Task: estimate the PET-OMat-S (machine-learned potential) result for monoclinic La<sub>2</sub>Ge<sub>2</sub>Te<sub>7</sub> (C2/m).
Answer: E<sub>f</sub> -0.6 eV per atom

Q: What does rVV10 give for tetragonal UNCl (uranium nitride chloride) (P4/nmm) (remark: doubtful)?
A: The DOS within ~0.2 eV of E<sub>F</sub> is 1.331 states/eV per atom and the electron spin polarization in an energy window around E<sub>F</sub> is 100 %.

Q: What does SevenNet-l3i5 (machine-learned potential) give for orthorhombic Fe-Mn-Pt compound Fe<sub>5</sub>MnPt<sub>6</sub> (Immm) (remark: not the ground state; without LO-TO splitting)?
A: The highest phonon wavenumber at q = 0 (without LO–TO splitting) is 248 1/cm.

Q: What does PBEsol+DMFT give for tetragonal Pd-Pt-Al compound Pd<sub>2</sub>Pt<sub>2</sub>Al (I4/mmm)?
A: The maximum long-time d-shell magnetic moment in the paramagnetic phase is 0.000 μB, the max. d-shell μ<sub>inst</sub> is 0.695 μB and the mass enhancement factor is 1.006.